- CdHgZn3Se5 (Imm2): Stillinger-Weber (force field) (remark: without LO-TO splitting) highest optical phonon frequency at Γ 322 cm-1
- Al1 As3 In2 (100) (C2, No. 5), thickness t = 6.3 Å: HSE12 (remark: doubtful: it includes the strain energy of another functional's geometry) surface energy σ 0.71 J/m²
- Cd2 S5 Te3 Zn6 (P3m1, No. 156), In replacing Zn (In_Zn) (site 5 of 6), 1/18 substitution: BEEF-vdW (remark: doubtful: it includes the strain energy of another functional's geometry) substitution energy 1.43 eV
- Rh2 W1 (001) (I4_1/amd, No. 141), thickness t = 11.5 Å: SG4 D(E) averaged from about 0.2 eV below to about 0.2 eV above E_F 0.891 states/eV per atom